First-principles data

crystal & symmetry & case & method & remark & result \\
\hline
hydroxylated α-cristobalite SiO₂(101) (single silanols, 4.9 OH/nm²) & - & band of the antisymmetric Ga-C stretch of CH3 bonded to Ga (one mode per cell) at the reacting site after the step O-H* + GaMe3 → O-GaMe2* + CH4, in-plane cell area of 1.6 nm² & GGA-PBEsol & the product may have lower forms & average interatomic distance in the bonds that stretch 1.941 Å \\
bare Al(111) & - & Ru atom (in C8H10O2Ru; bonded to 6 C, and to 3 Al of the surface) of the adsorbed product of the step Ru(dmbd)(CO)3 → Ru(dmbd)(CO)2* + CO* (dmbd = 2,3-dimethylbutadiene), coverage 0.91 per nm² & PBEsol ΔSCF on r2SCAN+rVV10 geometries & its lab check passed, but had no case like this; its calibration, in a metal, may not carry over; the product may have lower forms; less sure for a transition metal in a compound & Ru 3d5/2 core-electron binding energy (CEBE) from E_F on a scale anchored to one measured line 280.94 eV \\
reaction Rh(acac)(CO)* → Rh(acac)* + CO* on Al/Rh-terminated RhAl(110) & - & acac: acetylacetonate & harmonic transition-state theory on r2SCAN+rVV10//rev-vdW-DF2 & the same calculation in rev-vdW-DF2 missed its lab check on barriers; an earlier saddle may be higher & 200 °C forward rate constant, log10(k/s⁻¹) 8.0; 300 °C forward rate constant, log10(k/s⁻¹) 8.7; 400 °C forward rate constant, log10(k/s⁻¹) 9.3; log10 of the site-normalized backward rate constant in s⁻¹ at unit coverages, 300 °C 10.4 \\
scission of surface-bound Ti(NH)Br₂ into surface-bound TiBr₂ and NH on the N/Ti termination of TiN(100) & - & - & harmonic transition-state theory on r2SCAN+rVV10//rev-vdW-DF2 & the same calculation in rev-vdW-DF2 missed its lab check on barriers; the saddle has no imaginary mode on a rigid slab; the barrier may be too low, as DFT didn't follow the whole path & 200 °C forward rate constant, log10(k/s⁻¹) -15.5; 300 °C forward rate constant, log10(k/s⁻¹) -10.6; 400 °C forward rate constant, log10(k/s⁻¹) -7.1; log10 of the site-normalized backward rate constant in s⁻¹ at unit coverages, 300 °C 6.2 \\
bare (110) face of tungsten & - & reaction Hf(NEtMe)4 → Hf(NEtMe)3* + NEtMe* (Hf(NEtMe)4 = tetrakis(ethylmethylamido)hafnium) at a full inhibitor layer of pyridine (bound by pyridine → C5H4N* + ½ H2; 4.7 per nm²), 10 Pa gas pressure, 1.48 nm² cell & transition-state theory on rev-vdW-DF2//r2SCAN+rVV10 & not checked against measurements; from a constrained structure, not a true saddle; the inhibitors move aside, over an unknown barrier; with estimated vibrations & base-10 logarithm of the unimolecular rate constant from the adsorbed state in s⁻¹ at 250 °C -42.9 \\
surface reaction SiH₂SiH₂* → 2 SiH₂* over the Si-terminated (112) plane of tetragonal WSi₂ & - & - & rev-vdW-DF2 & - & length of the breaking Si-Si bond at the TS 3.07 Å; magnitude of the imaginary vibrational wavenumber at the saddle point, slab kept rigid 145 cm-1; Bader charge on the adsorbate in the transition state (net) 0.07 e; zero-point energy correction to the forward activation energy -0.05 eV \\
divanadium nitride & P3̄1m, No. 162 & H hopping between interstitial positions, tunneling neglected, along the fastest diffusion direction, which lies in the (001) plane & r2SCAN + harmonic transition-state theory & not checked against measurements; reaching this path from the most stable site may cost more & common logarithm of the diffusion constant in m² s⁻¹ at 100 °C -16.1; common logarithm of the diffusion constant in m² s⁻¹ at 400 °C -11.7; common logarithm of the diffusion constant in m² s⁻¹ at 800 °C -9.7; effective activation energy of diffusivity, −k_B d(ln D)/d(1/T), at 400 °C 0.72 eV; log10 of the diffusion pre-exponential factor D_0 (m²/s) at 400 °C -6.3 \\
rutile GeO2 & P42/mnm & Na on Ge's site & r²SCAN & - & Bader charge of the Na atom in charge state -3 0.85 e \\
gas-phase dissociative ionization e⁻ + InMe2(OiPr) → InMe(OiPr) + CH3⁺ + 2 e⁻ & - & - & r2SCAN-D4//ωB97X-D3(BJ) & not checked against measurements & thermochemical threshold at 0 K 12.47 eV \\
fluorinated α-Al2O3(0001), with 15.3 F per nm² & - & ligand transfer F* + Si(CH3)3(NMe2) → NMe2* + SiF(CH3)3, which hands NMe2 to a top Al atom (originally bonded to 3 O and 3 F), 1.37 nm² cell & HSE06-D3(BJ)//r2SCAN+rVV10 & not checked against measurements; a surface atom is also pulled from its site; the product has a lower form & reaction energy from the separated reactants to the separated products 2.34 eV; desorption energy of the product molecule 0.88 eV \\
the first intermediate in the aqueous cleavage of the Si-Si bond of Si(OH)F-Si on an edge of a ten-atom cage cut from silicon and capped with H, as on a (100) face (a cluster model of silicon) by HF & - & 3 further explicit waters, etchant at 1 mol/L, associative path; at this point: adduct & B3LYP-D4/C-PCM & - & Si-Si bond distance (bond to the leaving group) 2.359 Å \\
ordinary oxygen site in the vicinity of the interface of amorphous Al₂O₃ on amorphous In₃GaZn₂O₈ & - & 6.8 Å into the amorphous In3GaZn2O8 from interface 1, total charge +1, reaction: O-H → H on another O, sought towards the channel's middle & r²SCAN & one path at one site in one model; the start is hardly a minimum; the products have a lower arrangement; not checked against measurements & energy of reaction (final minus initial state) -0.13 eV \\
gas-phase reaction AlEt2Cl → AlEt2 + Cl & - & - & a collision-limit estimate on CCSD(T)//PBE0-D3(BJ) & not checked against measurements & log10 of an upper bound on the high-pressure rate constant in s⁻¹ at 200 °C -39.4; log10 of an upper bound on the high-pressure rate constant in s⁻¹ at 300 °C -29.6; log10 of an upper bound on the high-pressure rate constant in s⁻¹ at 400 °C -22.7 \\
Si(100)-(2×1) with two Cl atoms per dimer, one at each end & - & surface Si atom (bonded to 3 Si, and to C of the adsorbate; 1.9 Å below the adsorbate-free surface's top heavy atom) beside reacted AlMe2(OiPr) (split into C4H10AlClO (with Cl from the slab, with no bond to the surface) and CH3 (on Si)), adsorption density 0.85 nm⁻² & r2SCAN on r2SCAN+rVV10 geometries & other products may be lower & initial-state Bader charge of Si (no core hole) 0.92 e; atoms-in-molecules (AIM) charge on Si with the core vacancy present and its charge counted -0.65 e \\
gas-phase dissociation ZrEt4⁺ (rearranged) → ZrEt3 + C2H5⁺ & - & - & ωB97M-V//ωB97X-D3(BJ) & not checked against measurements & dissociation energy D_0 3.80 eV \\
gas-phase reaction PCl2(SMe) → PCl2 + SMe & - & - & ωB97M(2)//PBE0-D3(BJ) & not checked against measurements & bond strength as the dissociation enthalpy at T = 298 K 262.2 kJ mol⁻¹ \\